Crystal & Space group & Functional & Energy relative to the Pmc21 structure [meV/atom] \\
\hline
MgZnO$_{2}$ & #156 & PBE & 2.29 \\